ωB97M-V//ωB97X-D3(BJ) predicts that gas-phase negative ion formation via e⁻ + GaH2F → GaH2⁻ + F (remark: not checked against measurements) has a thermochemical onset at 0 K of 4.47 eV.
PBE0-D3(BJ)//ωB97X-D3(BJ) predicts that the gas-phase dissociative electron attachment e⁻ + AlH(OiPr) → Al(OiPr) + H⁻ (remark: not checked against measurements) has a thermochemical onset at 0 K of 0.89 eV.
PBE0-D3(BJ)//ωB97X-D3(BJ) gives the gas-phase dissociative electron attachment e⁻ + Ni(CO)(PMe3) → Ni(PMe3)⁻ (as loosely held pieces) + CO (remark: not checked against measurements; the double hybrid and the other functionals disagree) a thermochemical onset at 0 K of 2.04 eV.
ωB97M-V//ωB97X-D3(BJ) gives the gas-phase dissociative electron attachment e⁻ + SiCl(NMe2)3 → Si(NMe2)3 + Cl⁻ (remark: not checked against measurements) a thermochemical onset at 0 K of 1.63 eV.